compound  symmetry  system  theory  remark  result
Ta2Nb2C3  R3m  neutral Ta vacancy (3-fold site), 28-atom cell  BLYP  -  electronic density of states near the Fermi level (within about 0.4 eV) 0.476 states/eV per atom
Ge7C  P-43m  B dopant on a C site (B_C), 1 in 4  DFT-PBE  doubtful  electronic density of states near the Fermi level (within about 0.4 eV) 0.133 states/eV per atom
ordered Sn0.5Ge0.5Te1.25Se0.75  -  2D sheet  r2SCAN+D3(BJ)  -  electronic density of states near the Fermi level (within about 0.4 eV) 0.392 states/eV per atom
HfZrTa2S8  P2/m  neutral S vacancy (next to 2 Hf and 1 Ta), 24-atom cell  PBE+D3(BJ)  -  electronic density of states near the Fermi level (within about 0.4 eV) 0.470 states/eV per atom
FeIn2S4  I4_1/amd  -  DFT-r2SCAN  -  electronic density of states near the Fermi level (within about 0.4 eV) 0.311 states/eV per atom; spin polarization near EF -99.91 %; maximum local spin moment 3.254 Bohr magnetons
Co3Ni2Si10  R-3m  Au dopant on a Ni site (Au_Ni), 25% Au  r2SCAN+rVV10  -  electronic density of states near the Fermi level (within about 0.4 eV) 0.234 states/eV per atom
Ta2PdS6  -  2D sheet  DFT-PBE  -  electronic density of states near the Fermi level (within about 0.4 eV) 0.142 states/eV per atom
rutile-type WO2  -  -  DFT-r2SCAN  doubtful  electronic density of states near the Fermi level (within about 0.4 eV) 0.286 states/eV per atom